Simulation summary

compound & space group & system & theory & result \\
\hline
Ta3O8 & Pmma & - & HSE06 & calculated band gap 0.00 eV \\
PtTi$_{3}$C & R-3c, #167 & (11-23) slab & r2SCAN & surface energy 2.59 J/m2 \\